DFT results

Formula & Symmetry & System & Method & Remark & ΔH_f [eV per atom] \\
\hline
CaMo₀.₇₅Fe₀.₂₅O₃ & Pnma & random substitutional alloy & r2SCAN+U & One of its two starts of the spins gave no result, and may have been far lower, so its energies are only upper limits & -2.6 \\
PdNF & P1̄ & - & r2SCAN+rVV10 & - & -0.6 \\